First-principles data

crystal  theory  remark  result
splitting of surface-bound HCl into adsorbed chlorine and hydrogen atoms on W(110)  r²SCAN+rVV10//rev-vdW-DF2  the same calculation in rev-vdW-DF2 missed its lab check; the saddle is mainly another motion than the bond's breaking  activation energy from the adsorbed reactant 0.02 eV; TS energy vs. gas-phase reactant -0.41 eV
reaction SiF2I(a) → SiF2(a) + I(a) on PtSi(011), Si termination, b < a < c axis convention  rev-vdW-DF2  this method missed its lab check  activation energy from the adsorbed reactant 0.07 eV